Calculations on a neutral Zn-site vacancy (6-fold site) in MgZn₃Sn₂O₈ (Imm2) (28-atom cell, from the pure elements) with HSE06 hybrid DFT (remark: doubtful: it includes the strain energy of another functional's geometry) yield an E_form of 6.68 eV. With DFT (PBEsol), we obtain for BaAgAuSnSe₄ (C2) an average volume per atom of 27.8 Å³/atom.